Relaxed structures from a DFT study of an O vacancy near the interface of orthorhombic Hf0.5Zr0.5O2(100) on amorphous Al2O3

They can include metastable forms and reference structures, such as a clean host or a free molecule. Learned potentials proposed many of the starting structures, and made any amorphous part.

A periodic cell (Al54Hf25O180Zr25, charge -1, net moment 1 μB), relaxed in r2SCAN:
284
Lattice="11.3069 0 0 0.0483 11.343 0 0 0 24.4208" pbc="T T T"
O 8.595 6.197 0.139
O 3.479 8.234 0.077
O 4.548 10.751 0.083
O 6.302 1.504 0.15
O 1.423 3.416 0.153
O 4.721 4.407 0.193
O 9.004 2.183 0.446
O 7.641 9.096 0.433
O 10.129 10.154 0.401
O 11.119 6.488 0.51
O 1.87 11.004 0.499
Zr 4.269 6.451 0.947
Zr 6.528 10.944 0.928
Zr 1.948 1.664 1.124
Zr 8.864 4.309 1.126
Zr 11.133 8.357 1.235
Hf 1.129 5.107 1.385
Hf 5.588 2.988 1.451
Hf 7.557 7.334 1.456
Hf 3.311 9.741 1.459
Hf 9.925 0.671 1.559
O 3.82 1.815 1.795
O 10.667 4.054 2.033
O 6.026 6.109 2.037
O 1.565 8.651 2.076
O 8.217 11.111 2.078
O 0.465 1.168 2.492
O 7.362 3.423 2.517
O 2.82 5.682 2.503
O 9.505 7.977 2.454
O 5.151 10.231 2.488
O 3.899 8.043 2.725
O 6.07 1.262 2.77
O 1.67 3.428 2.759
O 8.409 5.721 2.769
O 10.617 10.323 2.869
O 0.4 6.433 3.084
O 2.682 10.958 3.123
O 9.453 1.829 3.228
O 4.916 3.962 3.184
O 7.145 8.542 3.171
Zr 4.377 0.665 3.735
Zr 8.857 9.699 3.723
Zr 11.186 2.941 3.761
Zr 6.627 5.15 3.793
Zr 2.158 7.441 3.751
Hf 7.6 1.843 4.053
Hf 3.111 4.133 4.067
Hf 9.902 6.417 4.052
Hf 5.353 8.685 4.079
Hf 0.854 10.918 4.095
O 3.206 2.059 4.621
O 5.442 6.609 4.614
O 10.037 4.379 4.651
O 0.979 8.882 4.654
O 7.751 11.131 4.672
O 0.184 1.306 5.125
O 6.974 3.556 5.14
O 2.44 5.849 5.117
O 9.242 8.13 5.114
O 4.714 10.414 5.139
O 5.836 1.32 5.402
O 1.34 3.585 5.393
O 8.113 5.866 5.363
O 3.591 8.145 5.38
O 10.39 10.397 5.432
O 8.872 2.045 5.836
O 4.372 4.308 5.829
O 11.153 6.591 5.813
O 6.622 8.853 5.836
O 2.124 11.106 5.845
Zr 1.978 1.821 6.392
Zr 8.77 4.112 6.384
Zr 4.257 6.378 6.381
Zr 11.042 8.651 6.395
Zr 6.533 10.919 6.405
Hf 10.011 0.639 6.716
Hf 5.521 2.896 6.726
Hf 0.988 5.167 6.707
Hf 7.798 7.44 6.705
Hf 3.293 9.71 6.74
O 6.109 6.263 7.228
O 3.81 1.734 7.308
O 10.606 3.996 7.298
O 1.57 8.597 7.301
O 8.347 10.837 7.327
O 0.482 1.128 7.737
O 7.282 3.426 7.745
O 2.759 5.68 7.698
O 9.554 7.965 7.776
O 5.073 10.213 7.822
O 8.481 5.684 7.986
O 3.933 7.965 8.004
O 10.681 10.215 8.03
O 6.171 1.165 8.051
O 1.64 3.405 8.051
O 9.425 1.775 8.495
O 4.92 3.99 8.492
O 0.401 6.294 8.459
O 7.189 8.512 8.47
O 2.711 10.816 8.512
Zr 11.133 2.879 9.046
Zr 6.648 5.172 9.003
Zr 2.151 7.391 9.005
Zr 4.411 0.596 9.053
Zr 8.873 9.723 9.079
Hf 0.849 10.826 9.294
Hf 7.628 1.859 9.414
Hf 3.122 4.011 9.361
Hf 9.906 6.401 9.351
Hf 5.405 8.588 9.407
O 5.388 6.542 9.826
O 0.947 8.814 9.917
O 3.205 1.976 9.952
O 10.085 4.373 10.009
O 7.721 11.177 9.981
O 2.471 5.731 10.239
O 0.205 1.193 10.309
O 7.042 3.593 10.342
O 9.315 8.116 10.424
O 4.752 10.338 10.53
O 8.077 5.894 10.551
O 10.315 10.443 10.632
O 5.747 1.361 10.733
O 1.316 3.484 10.73
O 3.536 8.067 10.673
O 6.791 8.895 11.026
O 8.893 2.018 11.182
O 4.375 4.226 11.239
O 11.135 6.607 11.19
O 2.118 10.914 11.207
Zr 1.881 1.555 11.539
Zr 4.107 6.272 11.644
Zr 11.072 8.757 11.647
Zr 8.627 4.163 11.661
Zr 6.527 10.868 11.711
Hf 0.791 5.043 11.905
Hf 7.887 7.419 11.965
Hf 3.403 9.541 12.123
Hf 10.014 0.61 12.175
Hf 5.325 2.73 12.24
O 5.915 6.831 12.347
O 10.449 4.108 12.679
O 2.351 5.914 12.741
O 8.451 10.679 12.711
O 3.418 1.963 12.787
O 1.512 8.527 12.797
O 0.387 1.633 12.948
O 7.092 3.386 12.988
O 8.323 5.705 13.117
O 9.675 8.079 13.123
O 11.12 10.351 13.116
O 6.103 0.913 13.234
O 5.206 9.787 13.208
O 3.817 7.693 13.444
O 7.386 8.255 13.837
O 9.418 1.952 13.928
O 1.355 3.868 13.927
Al 5.63 7.797 13.897
O 2.867 10.437 13.913
Al 10.957 2.961 13.97
Al 2.104 7.154 14.054
Al 8.669 9.504 14.08
Al 2.877 2.895 14.206
O 4.4 3.794 14.155
Al 1.197 9.907 14.198
Al 7.906 2.706 14.382
O 0.294 6.356 14.465
Al 10.161 7.342 14.73
Al 7.678 5.708 14.76
O 5.928 6.067 14.8
Al 6.378 0.319 14.861
Al 4.2 9.933 15.027
Al 4.462 5.173 15.211
O 1.567 8.415 15.295
O 7.759 10.538 15.259
O 8.094 4.114 15.447
Al 0.941 4.954 15.416
O 2.742 5.816 15.368
O 10.019 9.038 15.391
O 6.979 1.8 15.522
O 5.253 8.502 15.502
O 2.311 2.097 15.566
O 10.792 3.841 15.616
O 0.758 10.965 15.633
O 8.905 6.593 15.734
O 5.045 11.306 15.83
Al 1.62 0.893 16.521
O 3.209 9.925 16.541
Al 10.987 9.959 16.578
Al 9.362 3.929 16.709
O 4.421 4.88 16.963
Al 6.087 8.112 17.015
Al 2.172 8.636 16.964
Al 8.179 10.27 16.953
Al 7.303 1.95 17.225
O 1.129 5.246 17.23
O 9.048 2.278 17.346
O 7.825 8.596 17.322
O 6.633 6.422 17.434
O 9.775 10.867 17.424
Al 2.894 5.666 17.481
Al 4.312 10.97 17.518
Al 8.532 6.857 17.642
O 7.238 0.242 17.746
O 0.416 1.355 17.754
O 3.065 7.385 17.774
O 0.672 9.166 17.815
O 2.777 0.649 17.857
O 6.411 3.186 17.939
Al 5.91 4.832 17.925
O 5.314 9.379 17.934
O 8.976 5.068 18.004
Al 10.066 1.117 18.314
O 10.268 7.168 18.265
Al 0.167 5.87 18.599
O 5.029 0.175 19.077
Al 1.608 1.121 19.16
O 3.074 5.359 19.294
Al 11.268 8.344 19.315
Al 6.907 0.045 19.474
O 1.164 7.028 19.475
Al 4.989 9.235 19.635
O 1.656 2.884 19.706
O 5.795 4.904 19.688
O 10.207 2.175 19.79
O 10.816 4.79 19.822
O 7.894 6.782 19.803
Al 3.01 7.266 19.765
O 3.191 9.23 19.833
O 8.857 0.2 19.9
O 4.947 7.479 19.883
O 0.488 11.209 19.945
Al 8.996 5.165 20.011
Al 3.056 3.883 20.219
O 9.731 8.891 20.199
O 6.852 1.588 20.3
O 4.427 2.786 20.282
O 8.083 3.712 20.322
Al 0.087 3.255 20.425
Al 6.257 3.307 20.418
Al 6.217 6.418 20.392
O 6.508 9.924 20.356
O 2.702 0.579 20.503
Al 4.394 1.035 20.465
Al 8.616 1.999 20.621
Al 2.012 10.274 20.724
Al 10.255 10.577 20.681
O 0.747 8.991 20.945
Al 8.79 7.698 21.249
O 9.249 5.999 21.633
O 2.919 7.218 21.745
O 4.984 0.206 21.931
O 2.534 4.318 21.909
O 0.259 2.801 22.124
O 6.181 6.085 22.14
Al 6.31 10.159 22.112
O 6.209 3.284 22.247
O 7.553 8.521 22.256
O 8.811 2.052 22.375
O 0.416 6.384 22.421
Al 0.225 8.145 22.394
O 2.699 10.154 22.407
O 10.301 10.616 22.423
O 5.152 8.841 22.495
Al 2.088 5.921 22.621
Al 3.444 8.575 22.787
Al 1.843 3.001 22.913
O 9.825 8.06 22.904
Al 3.657 0.123 23.128
Al 6.246 7.565 23.218
O 7.468 10.903 23.242
Al 5.936 4.701 23.302
Al 10.047 6.029 23.311
O 2.804 1.63 23.371
Al 7.381 2.363 23.426
Al 10.233 2.501 23.415
Al 8.832 9.627 23.478
O 10.045 4.258 23.77
O 0.803 8.957 23.807
Al 0.286 10.716 23.814
O 11.211 1.142 24.227
O 2.398 5.842 24.329
O 7.151 3.918 24.384

A periodic cell (Al54Hf25O180Zr25, charge -2), relaxed in r2SCAN:
284
Lattice="11.3069 0 0 0.0483 11.343 0 0 0 24.4208" pbc="T T T"
O 7.088 3.838 0.009
O 3.364 8.217 0.037
O 8.57 6.144 0.092
O 4.555 10.733 0.06
O 6.347 1.348 0.211
O 1.385 3.45 0.172
O 4.653 4.348 0.282
O 7.9 9.06 0.358
O 10.207 10.23 0.404
O 1.959 11.027 0.426
O 8.997 2.157 0.451
O 11.071 6.502 0.506
Zr 6.532 10.607 0.949
Zr 4.25 6.532 1.013
Zr 1.933 1.7 1.133
Zr 8.827 4.305 1.126
Zr 11.126 8.364 1.268
Hf 1.105 5.135 1.389
Hf 7.5 7.359 1.366
Hf 5.6 2.879 1.468
Hf 3.392 9.709 1.459
Hf 9.917 0.685 1.586
O 3.799 1.78 1.818
O 10.638 4.061 2.039
O 5.994 6.124 2.025
O 1.57 8.655 2.068
O 8.22 11.093 2.091
O 0.468 1.171 2.502
O 7.373 3.415 2.542
O 2.802 5.697 2.51
O 9.508 7.978 2.488
O 5.128 10.291 2.587
O 8.381 5.745 2.737
O 3.883 8.018 2.745
O 1.657 3.443 2.76
O 6.031 1.325 2.895
O 10.628 10.317 2.876
O 0.382 6.449 3.082
O 7.138 8.61 3.109
O 2.666 10.937 3.123
O 4.911 3.966 3.187
O 9.451 1.823 3.259
Zr 8.845 9.718 3.708
Zr 4.352 0.661 3.774
Zr 11.173 2.957 3.768
Zr 6.61 5.148 3.757
Zr 2.132 7.453 3.765
Hf 9.864 6.439 4.038
Hf 7.592 1.856 4.091
Hf 3.113 4.143 4.061
Hf 5.359 8.694 4.08
Hf 0.859 10.929 4.097
O 3.18 2.08 4.637
O 5.446 6.619 4.614
O 10.016 4.389 4.65
O 0.971 8.895 4.665
O 7.75 11.142 4.702
O 0.183 1.319 5.136
O 2.439 5.857 5.12
O 9.229 8.143 5.128
O 6.96 3.573 5.164
O 4.709 10.412 5.181
O 1.319 3.604 5.397
O 8.107 5.88 5.354
O 3.586 8.152 5.385
O 10.39 10.409 5.445
O 5.831 1.32 5.465
O 4.359 4.315 5.84
O 11.147 6.602 5.807
O 6.623 8.853 5.823
O 8.871 2.063 5.865
O 2.13 11.121 5.854
Zr 1.971 1.841 6.396
Zr 8.762 4.13 6.383
Zr 4.258 6.385 6.376
Zr 11.033 8.661 6.396
Zr 6.534 10.922 6.423
Hf 10.012 0.647 6.723
Hf 5.518 2.911 6.742
Hf 0.981 5.184 6.705
Hf 7.799 7.446 6.704
Hf 3.294 9.717 6.747
O 6.107 6.267 7.233
O 3.801 1.748 7.328
O 10.6 4.009 7.304
O 1.565 8.602 7.307
O 8.349 10.848 7.348
O 0.48 1.136 7.747
O 2.755 5.691 7.701
O 7.284 3.435 7.765
O 9.552 7.972 7.786
O 5.073 10.216 7.844
O 8.479 5.696 7.986
O 3.934 7.972 8.009
O 10.681 10.221 8.039
O 6.167 1.174 8.081
O 1.636 3.417 8.054
O 9.426 1.779 8.512
O 4.918 4.005 8.507
O 0.399 6.304 8.464
O 7.187 8.525 8.469
O 2.71 10.82 8.523
Zr 11.129 2.888 9.048
Zr 6.649 5.182 9.008
Zr 2.152 7.4 9.005
Zr 4.408 0.605 9.063
Zr 8.873 9.73 9.087
Hf 0.847 10.832 9.3
Hf 7.629 1.867 9.427
Hf 3.117 4.022 9.361
Hf 9.905 6.409 9.354
Hf 5.405 8.6 9.413
O 5.389 6.551 9.831
O 0.95 8.82 9.927
O 3.208 1.99 9.96
O 10.078 4.379 10.011
O 7.728 11.186 9.998
O 2.471 5.739 10.243
O 0.208 1.199 10.317
O 7.032 3.6 10.36
O 9.318 8.121 10.432
O 4.756 10.346 10.543
O 8.076 5.902 10.553
O 10.319 10.445 10.638
O 1.315 3.492 10.731
O 3.539 8.077 10.679
O 5.747 1.363 10.751
O 6.796 8.902 11.029
O 8.896 2.026 11.193
O 11.137 6.611 11.196
O 2.126 10.923 11.215
O 4.374 4.237 11.251
Zr 1.888 1.563 11.541
Zr 4.116 6.283 11.646
Zr 8.629 4.174 11.669
Zr 11.076 8.759 11.655
Zr 6.533 10.873 11.726
Hf 0.802 5.051 11.91
Hf 7.894 7.426 11.973
Hf 3.413 9.55 12.132
Hf 10.018 0.611 12.177
Hf 5.338 2.742 12.241
O 5.92 6.838 12.35
O 10.455 4.11 12.677
O 2.361 5.931 12.74
O 8.463 10.677 12.719
O 3.433 1.963 12.786
O 1.521 8.532 12.802
O 0.395 1.628 12.95
O 7.101 3.391 12.993
O 8.322 5.711 13.119
O 9.684 8.076 13.133
O 11.13 10.353 13.117
O 5.21 9.81 13.217
O 6.136 0.926 13.251
O 3.83 7.706 13.454
O 7.388 8.269 13.834
O 9.426 1.943 13.925
O 1.375 3.875 13.895
Al 5.643 7.779 13.916
O 2.874 10.44 13.924
Al 10.969 2.956 13.958
Al 2.12 7.156 14.061
Al 8.679 9.504 14.093
Al 2.893 2.904 14.196
O 4.422 3.787 14.168
Al 1.205 9.905 14.199
Al 7.909 2.689 14.38
O 0.31 6.351 14.473
Al 10.172 7.337 14.748
Al 7.695 5.699 14.777
O 5.94 6.058 14.79
Al 6.391 0.323 14.881
Al 4.216 9.931 15.033
Al 4.49 5.159 15.238
O 1.578 8.414 15.297
O 7.774 10.541 15.273
O 8.133 4.099 15.428
Al 0.97 4.941 15.408
O 2.768 5.805 15.363
O 10.035 9.042 15.389
O 6.98 1.808 15.542
O 5.275 8.504 15.514
O 2.304 2.122 15.555
O 10.833 3.811 15.597
O 0.765 10.97 15.629
O 8.909 6.596 15.733
O 5.052 11.307 15.838
Al 1.611 0.915 16.502
O 3.232 9.912 16.548
Al 10.998 9.959 16.577
Al 9.403 3.884 16.679
O 4.444 4.886 16.992
Al 6.109 8.115 17.033
Al 2.185 8.632 16.965
Al 8.188 10.271 16.972
Al 7.301 1.963 17.25
O 1.158 5.221 17.22
O 9.056 2.252 17.338
O 7.837 8.601 17.343
O 6.647 6.415 17.395
O 9.789 10.863 17.429
Al 2.911 5.66 17.49
Al 4.314 10.975 17.529
O 0.41 1.392 17.73
Al 8.534 6.824 17.709
O 7.241 0.244 17.756
O 2.766 0.651 17.829
O 3.069 7.38 17.775
O 0.694 9.178 17.808
O 6.428 3.219 17.954
Al 5.927 4.872 17.998
O 9.075 5.015 17.965
O 5.329 9.386 17.965
O 10.315 7.165 18.187
Al 10.074 1.107 18.321
Al 0.169 5.851 18.568
O 5.021 0.248 19.058
Al 1.601 1.137 19.129
O 3.088 5.36 19.3
Al 11.262 8.327 19.27
Al 6.873 0.044 19.478
O 1.16 7.016 19.466
O 8.031 6.667 19.619
O 1.663 2.888 19.707
Al 4.981 9.164 19.655
O 10.21 2.149 19.803
O 10.851 4.771 19.809
O 5.917 4.954 19.759
Al 3.01 7.242 19.777
O 3.186 9.223 19.847
O 8.85 0.175 19.909
O 4.941 7.427 19.884
O 0.475 11.215 19.884
Al 9.024 5.095 19.96
O 9.704 8.879 20.121
Al 3.042 3.908 20.249
O 6.843 1.576 20.311
O 4.426 2.833 20.311
Al 0.09 3.237 20.424
O 8.118 3.66 20.357
O 6.429 9.957 20.407
O 2.679 0.586 20.464
Al 4.358 1.078 20.457
Al 6.281 3.317 20.467
Al 8.615 1.944 20.65
Al 6.272 6.489 20.59
Al 1.983 10.288 20.685
Al 10.269 10.548 20.652
O 0.69 9.016 20.909
Al 8.767 7.603 21.118
O 9.265 5.931 21.599
O 2.849 7.25 21.735
O 7.141 7.712 21.736
O 2.458 4.365 21.911
O 4.859 0.282 21.973
O 0.239 2.793 22.125
Al 6.085 10.282 22.113
O 5.637 5.846 22.217
O 6.22 3.145 22.292
O 8.804 1.964 22.408
O 0.335 6.439 22.441
Al 0.1 8.19 22.354
O 2.598 10.196 22.399
O 10.385 10.689 22.405
O 5.073 8.866 22.489
Al 2.023 5.974 22.635
O 9.628 8.209 22.704
Al 3.353 8.614 22.771
Al 1.801 3.052 22.933
O 7.493 10.679 23.039
Al 6.037 7.402 23.134
Al 3.538 0.144 23.215
Al 5.788 4.508 23.346
Al 9.996 5.941 23.286
O 2.778 1.701 23.384
Al 10.228 2.463 23.418
Al 7.389 2.267 23.502
Al 9.005 9.777 23.475
O 10.026 4.211 23.77
O 0.713 8.938 23.786
Al 0.381 10.749 23.814
O 11.249 1.168 24.255
O 2.375 5.856 24.333

A periodic cell (Al54Hf25O180Zr25, charge -1, net moment 1 μB), relaxed in r2SCAN:
284
Lattice="11.3069 0 0 0.0483 11.343 0 0 0 24.4208" pbc="T T T"
O 7.08 3.856 0
O 8.562 6.159 0.096
O 3.419 8.238 0.074
O 4.541 10.745 0.069
O 6.356 1.392 0.179
O 1.384 3.452 0.164
O 4.641 4.346 0.252
O 8.988 2.162 0.448
O 7.738 9.105 0.375
O 10.168 10.209 0.415
O 11.058 6.489 0.503
O 1.908 11.02 0.471
Zr 4.224 6.474 1.001
Zr 6.518 10.829 0.959
Zr 1.927 1.71 1.136
Zr 8.831 4.295 1.126
Zr 11.125 8.344 1.266
Hf 1.092 5.128 1.39
Hf 7.527 7.341 1.381
Hf 5.586 2.928 1.477
Hf 3.315 9.742 1.467
Hf 9.926 0.685 1.588
O 3.804 1.783 1.804
O 10.637 4.055 2.038
O 6.007 6.11 2.013
O 1.561 8.661 2.079
O 8.21 11.107 2.074
O 0.469 1.164 2.51
O 7.36 3.409 2.536
O 2.79 5.689 2.514
O 9.482 7.981 2.451
O 5.138 10.239 2.5
O 8.386 5.732 2.74
O 3.888 8.036 2.73
O 6.048 1.266 2.821
O 1.654 3.435 2.756
O 10.605 10.323 2.885
O 0.374 6.469 3.065
O 7.123 8.563 3.117
O 2.672 10.936 3.137
O 9.445 1.827 3.248
O 4.906 3.96 3.178
Zr 8.839 9.696 3.721
Zr 4.354 0.658 3.763
Zr 11.174 2.947 3.776
Zr 6.616 5.151 3.775
Zr 2.143 7.451 3.768
Hf 9.872 6.423 4.045
Hf 7.588 1.846 4.081
Hf 3.103 4.135 4.073
Hf 5.355 8.676 4.086
Hf 0.845 10.922 4.111
O 3.191 2.066 4.623
O 10.023 4.386 4.647
O 5.435 6.607 4.606
O 0.972 8.887 4.662
O 7.745 11.131 4.678
O 0.174 1.313 5.137
O 6.958 3.565 5.149
O 2.429 5.853 5.117
O 9.231 8.133 5.111
O 4.712 10.406 5.147
O 5.831 1.317 5.429
O 1.33 3.591 5.394
O 8.104 5.871 5.351
O 3.586 8.143 5.384
O 10.39 10.398 5.448
O 8.861 2.05 5.85
O 4.357 4.308 5.83
O 11.143 6.593 5.803
O 6.626 8.849 5.819
O 2.127 11.115 5.849
Zr 1.97 1.829 6.405
Zr 8.759 4.119 6.39
Zr 4.251 6.376 6.388
Zr 11.034 8.651 6.406
Zr 6.53 10.917 6.419
Hf 10.005 0.64 6.729
Hf 5.514 2.901 6.74
Hf 0.977 5.174 6.712
Hf 7.794 7.439 6.71
Hf 3.288 9.711 6.749
O 6.104 6.262 7.226
O 3.803 1.739 7.313
O 10.599 3.997 7.295
O 1.565 8.599 7.303
O 8.342 10.839 7.335
O 0.48 1.128 7.744
O 2.753 5.684 7.698
O 7.28 3.429 7.754
O 9.549 7.965 7.778
O 5.07 10.213 7.824
O 8.476 5.688 7.983
O 3.93 7.967 8.007
O 10.675 10.217 8.041
O 6.164 1.169 8.067
O 1.633 3.411 8.054
O 9.422 1.775 8.503
O 4.915 3.998 8.496
O 0.397 6.3 8.457
O 7.184 8.517 8.463
O 2.709 10.815 8.515
Zr 6.649 5.173 9.011
Zr 2.151 7.393 9.012
Zr 4.409 0.595 9.066
Zr 11.128 2.88 9.055
Zr 8.868 9.723 9.093
Hf 0.846 10.825 9.304
Hf 7.628 1.859 9.429
Hf 3.119 4.012 9.368
Hf 9.905 6.401 9.359
Hf 5.406 8.59 9.415
O 5.389 6.544 9.826
O 0.95 8.814 9.923
O 3.205 1.979 9.953
O 10.077 4.372 10.004
O 7.724 11.18 9.99
O 2.47 5.733 10.242
O 0.208 1.196 10.313
O 7.034 3.595 10.354
O 9.319 8.116 10.428
O 4.756 10.339 10.531
O 8.077 5.896 10.553
O 10.319 10.441 10.639
O 5.746 1.357 10.749
O 1.316 3.487 10.734
O 3.541 8.069 10.677
O 6.8 8.897 11.021
O 8.895 2.019 11.187
O 4.376 4.229 11.244
O 11.138 6.604 11.192
O 2.124 10.918 11.209
Zr 1.885 1.557 11.546
Zr 4.116 6.277 11.648
Zr 8.627 4.169 11.673
Zr 11.077 8.755 11.659
Zr 6.529 10.868 11.73
Hf 0.804 5.046 11.915
Hf 7.895 7.422 11.975
Hf 3.41 9.544 12.131
Hf 10.013 0.607 12.184
Hf 5.336 2.738 12.247
O 5.921 6.836 12.347
O 10.455 4.106 12.676
O 2.365 5.925 12.742
O 8.46 10.673 12.716
O 3.431 1.962 12.786
O 1.521 8.528 12.801
O 0.392 1.626 12.951
O 7.102 3.39 12.993
O 8.323 5.708 13.12
O 9.685 8.074 13.133
O 11.13 10.351 13.118
O 5.21 9.808 13.202
O 6.139 0.925 13.254
O 3.83 7.704 13.451
O 7.388 8.269 13.833
O 9.42 1.945 13.927
O 1.374 3.872 13.899
Al 5.643 7.778 13.914
O 2.875 10.438 13.92
Al 10.967 2.955 13.961
Al 2.121 7.153 14.063
Al 8.679 9.504 14.094
Al 2.894 2.902 14.199
O 4.424 3.787 14.164
Al 1.206 9.906 14.203
Al 7.905 2.695 14.387
O 0.315 6.35 14.472
Al 10.178 7.339 14.75
Al 7.698 5.707 14.78
O 5.942 6.061 14.79
Al 6.394 0.333 14.888
Al 4.215 9.934 15.033
Al 4.495 5.157 15.237
O 1.58 8.414 15.298
O 7.778 10.55 15.271
O 8.127 4.106 15.435
Al 0.971 4.941 15.413
O 2.773 5.804 15.367
O 10.038 9.045 15.39
O 5.277 8.51 15.509
O 6.969 1.824 15.554
O 2.314 2.12 15.561
O 10.831 3.816 15.6
O 0.77 10.971 15.633
O 8.916 6.599 15.736
O 5.054 11.309 15.838
Al 1.623 0.911 16.508
O 3.231 9.918 16.547
Al 11.003 9.961 16.58
Al 9.403 3.896 16.681
O 4.453 4.885 16.993
Al 6.115 8.119 17.025
Al 2.188 8.634 16.967
Al 8.194 10.278 16.969
O 1.162 5.226 17.225
Al 7.299 1.974 17.262
O 9.055 2.263 17.339
O 7.843 8.607 17.342
O 6.652 6.422 17.396
O 9.795 10.869 17.43
Al 2.918 5.664 17.488
Al 4.32 10.975 17.527
O 0.423 1.389 17.737
Al 8.54 6.833 17.709
O 7.248 0.25 17.756
O 2.776 0.652 17.842
O 3.075 7.385 17.779
O 0.698 9.18 17.814
O 6.429 3.219 18.007
Al 5.931 4.883 18.005
O 9.067 5.024 17.97
O 5.333 9.385 17.959
O 10.319 7.167 18.205
Al 10.081 1.117 18.308
Al 0.182 5.857 18.577
O 5.031 0.232 19.062
Al 1.61 1.136 19.14
O 3.096 5.366 19.302
Al 11.273 8.331 19.28
Al 6.89 0.039 19.479
O 1.171 7.021 19.479
O 8.03 6.679 19.629
Al 4.987 9.178 19.649
O 1.67 2.888 19.715
O 10.218 2.146 19.798
O 10.854 4.774 19.812
O 5.918 4.973 19.767
Al 3.021 7.25 19.778
O 8.855 0.172 19.918
O 4.948 7.443 19.9
O 3.193 9.23 19.856
O 0.49 11.217 19.905
Al 9.027 5.102 19.953
O 9.718 8.879 20.147
Al 3.049 3.912 20.244
O 6.851 1.573 20.308
O 4.434 2.837 20.3
O 8.127 3.663 20.346
Al 4.373 1.083 20.446
Al 0.092 3.238 20.421
Al 6.293 3.318 20.417
O 6.443 9.954 20.41
O 2.693 0.59 20.484
Al 8.623 1.947 20.637
Al 6.283 6.506 20.594
Al 1.993 10.29 20.699
Al 10.276 10.556 20.663
O 0.702 9.018 20.927
Al 8.771 7.609 21.123
O 9.263 5.936 21.602
O 7.152 7.737 21.75
O 2.866 7.254 21.755
O 2.47 4.367 21.916
O 4.884 0.294 21.968
O 0.245 2.795 22.128
Al 6.108 10.288 22.111
O 5.66 5.869 22.238
O 6.231 3.152 22.265
O 8.82 1.98 22.396
O 0.33 6.453 22.441
Al 0.086 8.207 22.364
O 2.613 10.194 22.42
O 10.38 10.679 22.42
O 5.094 8.885 22.525
Al 2.017 5.978 22.627
O 9.612 8.209 22.744
Al 3.373 8.613 22.789
Al 1.81 3.048 22.926
Al 6.057 7.42 23.145
O 7.493 10.741 23.054
Al 3.563 0.152 23.181
Al 5.786 4.501 23.317
Al 9.996 5.948 23.281
O 2.771 1.686 23.399
Al 10.235 2.469 23.414
Al 7.407 2.308 23.465
Al 8.957 9.773 23.506
O 10.017 4.216 23.772
O 0.713 8.936 23.804
Al 0.35 10.742 23.823
O 11.234 1.165 24.266
O 2.356 5.869 24.334
